{"compound": "LiBr", "space_group": "F-43m", "system": "Te substituting for Br, 1 in 27", "method": "r²SCAN", "remark": "doubtful: the run may have ended in a false, metastable or unconverged electronic or spin state", "substitution energy [eV]": 3.6}
{"compound": "orthorhombic Al3 Cu2 Pd1 Sc1 Zr2", "space_group": "Amm2", "system": "point defect In(Pd), 1/4 substitution", "method": "HSE06", "remark": "doubtful: it includes the strain energy of another functional's geometry", "substitution energy [eV]": 2.5}